Calculated properties

Within r2SCAN, CsNa4Au3F12 (Im-3) is found to have a nearest neighbours (Au–F) of 2.05 Å, a nearest neighbours (Na–F) of 2.30 Å and a nearest neighbours (Cs–F) of 3.07 Å. rhombohedral ordered Hf$_{0.5}$Ti$_{0.5}$C (#166) was studied in r2SCAN, where its nearest neighbours (Ti–C) equals 2.21 Å and its nearest neighbours (Hf–C) equals 2.28 Å. monoclinic Ta$_{2}$Mn$_{4}$Al$_{3}$C$_{3}$ (#15) was studied in r2SCAN, where its nearest neighbours (Mn–C) equals 1.97 Å, its nearest neighbours (Ta–C) equals 2.16 Å and its nearest neighbours (Al–Al) equals 2.58 Å. Within r2SCAN, VIr2Al8 (Immm) is found to have a nearest neighbours (Ir–Al) of 2.57 Å and a nearest neighbours (V–Al) of 2.61 Å. Within r2SCAN, hexagonal Ba$_{2}$Pd$_{7}$In$_{12}$ (#174) is found to have a nearest neighbours (Pd–In) of 2.73 Å, a nearest neighbours (Ba–In) of 3.48 Å and a nearest neighbours (Ba–Pd) of 3.51 Å. hexagonal Zr$_{6}$Sn$_{2}$Si (#189) was studied in r2SCAN, where its nearest neighbours (Zr–Si) equals 2.69 Å and its nearest neighbours (Zr–Sn) equals 2.96 Å. Within r²SCAN+rVV10, monoclinic Ca$_{3}$Sn$_{4}$Te$_{8}$ (#12) is found to have a nearest neighbours (Sn–Te) of 3.03 Å and a nearest neighbours (Ca–Te) of 3.13 Å. orthorhombic Pd$_{3}$Cu$_{13}$ (#38) was studied in r2SCAN, where its nearest neighbours (Cu–Cu) equals 2.50 Å and its nearest neighbours (Pd–Cu) equals 2.54 Å. Tl2Ra3O5Cl2 (I4/mmm) was studied in r2SCAN, where its nearest neighbours (Tl–O) equals 2.17 Å, its nearest neighbours (Ra–O) equals 2.82 Å and its nearest neighbours (Tl–Cl) equals 3.19 Å. hexagonal Ti$_{6}$ZnBi$_{2}$ (#189) was studied in r2SCAN, where its nearest neighbours (Ti–Zn) equals 2.51 Å and its nearest neighbours (Ti–Bi) equals 2.85 Å. Within r2SCAN, tetragonal Sc$_{2}$FeAl$_{4}$Si$_{2}$ (#139) is found to have a nearest neighbours (Fe–Al) of 2.39 Å, a nearest neighbours (Al–Si) of 2.71 Å and a nearest neighbours (Sc–Si) of 2.75 Å. ScPd9Cu2 (P4/mmm) was studied in r2SCAN, where its nearest neighbours (Pd–Cu) equals 2.69 Å, its nearest neighbours (Pd–Pd) equals 2.71 Å and its nearest neighbours (Sc–Pd) equals 2.76 Å.